Computed values

When Rb2TlYCl6 in P21/c is calculated with r²SCAN+rVV10, the electron effective mass along b is 0.70 m0, the conduction-band effective mass at 2° from the a axis is 1.1 m0 and the electron effective mass m_e* at 2° from the (001) normal is 2.0 m0. We ran r²SCAN on hexagonal ZnPdSc in P-62m and found that its average Bader volume of Sc is 11.3 Å3, its average Bader volume of Pd is 23.3 Å3 and its average Bader volume of Zn is 16.8 Å3. When tetragonal Al3ZnCo2 in P4/mmm is calculated with r²SCAN, the Co 3d orbital occupancy per atom is 8.1, the E_F-referenced center of mass of the occupied Co 3d partial DOS is -2.07 eV, the Zn 3d orbital occupancy per atom is 9.9, the E_F-referenced center of mass of the occupied Zn 3d partial DOS is -8.36 eV, the Al 3p orbital occupancy per atom is 2.5 and the E_F-referenced center of mass of the occupied Al 3p partial DOS is -4.55 eV. When Ba2AuGa in P21/m is calculated with r²SCAN, the electronic density of states at the Fermi level N(E_F) is 0.46 per eV per atom.